Computed values

CuKO (I4/mmm) by PBEsol → formation energy per atom -1.0 eV/atom
NbV2TiS8 (Cmm2) by LDA (remark: doubtful: it includes the strain energy of another functional's geometry) → formation energy per atom -1.1 eV/atom
Al2CoRu (P4/mmm) by vdW-DF-cx → formation energy per atom -0.6 eV/atom
HfPbH6 (R-3m) by r²SCAN → formation energy per atom 0.1 eV/atom